First-principles data

With HISS, we obtain for V_Ga near the a-SiO2/a-InGaZnO4 interface (2.6 Å from interface 1 on the amorphous InGaZnO4 side) (remark: one site in one model; includes a wider rearrangement of the stack; the same calculation in HSE06 missed its lab check) a defect level (-1/-3) above E_V of a-InGaZnO4 of 2.16 eV.

Calculations on a single oxygen vacancy flanked by 2 N that substitute for 2 O, near the interface of amorphous Al2O3 on amorphous InGaZnO4 (0.6 Å from interface 1 on the amorphous Al2O3 side) with TASK (remark: one site in one model; involves a charge at which two N have bonded as N2 or its anion; includes a wider rearrangement of the stack; an unsure charge correction; the same calculation in HSE06 missed its lab check) yield a defect level (+6/0) above E_V of a-InGaZnO4 of 1.60 eV.

With DFT-r2SCAN, we obtain for a V_O–La complex (2 La in place of 2 Hf adjacent to the vacancy) near the HfO2/InGaZnO4 interface (both amorphous) (5.7 Å from interface 1 on the amorphous HfO2 side) (remark: one site in one model; involves a charge at which the stack's own anions bond to each other; the same calculation in HSE06 missed its lab check) a defect level (+2/0) above E_V of a-InGaZnO4 of 0.98 eV.